Computed values

When rhombohedral MgZnGe<sub>2</sub>O<sub>6</sub> (space group R3) ((0001)-plane biaxial strain: -1%) is calculated with mBJ, the computed minimum direct band gap is 5.117 eV.